First-principles data

Q: What does PBE0-D3(BJ)//ωB97X-D3(BJ) give for the gas-phase dissociative electron attachment e⁻ + Al(tBu)3 → Al(tBu)2⁻ + tBu (remark: not checked against measurements)?
A: The thermochemical threshold at 0 K is 1.61 eV.

Q: What does PBE0-D3(BJ)//ωB97X-D3(BJ) give for the gas-phase dissociative ionization e⁻ + GeH(OH) → GeH⁺ + OH + 2 e⁻ (remark: not checked against measurements)?
A: The thermochemical threshold at 0 K is 12.00 eV.

Task: estimate the r2SCAN-D4//ωB97X-D3(BJ) result for the gas-phase dissociative ionization e⁻ + SnMe3(NMe2) → SnMe3⁺ + NMe2 + 2 e⁻ (remark: not checked against measurements).
Answer: thermochemical threshold at 0 K 8.82 eV

Q: What does CCSD(T)//ωB97X-D3(BJ) give for the electron-induced cleavage of a free RhO(OH) molecule into neutral RhO, the OH⁺ fragment ion and 2 outgoing electrons (remark: not checked against measurements; some of this molecule's thresholds have a large triples correction)?
A: The thermochemical threshold at 0 K is 16.16 eV.